DFT results

amorphous In-Ga-Zn oxide (In:Ga:Zn = 3:1:2), O atom (bonded to 1 In, 1 Ga and 2 Zn at 1.83 to 2.42 Å), defect-free, quenched sample 6 | r2SCAN with semicore states (remark: such values missed their lab check; a learned potential made the glass; the sign means little, as η is near 1) | ¹⁷O quadrupolar coupling constant C_Q 3.57 MHz
clean m-HfO$_2$($\bar{1}$11), surface Hf atom (bonded to 6 O, and to Cl of the adsorbate; 0.9 Å below the adsorbate-free surface's top heavy atom; one of 2 alike) beside intact adsorbed SiCl4, coverage 0.76 per nm² | r2SCAN ΔSCF on r2SCAN+rVV10 geometries (remark: its lab check passed, but had no case like this; at best metastable, as a reacted form is lower; less sure for a transition metal in a compound) | ΔBE(Hf 4f7/2) vs. the substrate peak 0.15 eV | Hf 4f7/2 initial-state shift vs. the substrate line 0.09 eV | final-state contribution to the Hf 4f7/2 core-level shift relative to the substrate peak 0.06 eV